| Formula | Symmetry | System | Functional | D(E) averaged from about 0.2 eV below to about 0.2 eV above E_F [states/eV per atom] |
|---|---|---|---|---|
| MnP-type NiSi(001) | - | film 8.3 angstroms in thickness | DFT-PBE | 0.517 |
| ordered Si0.5Sn0.5 | Cm | - | DFT-r2SCAN | 0.030 |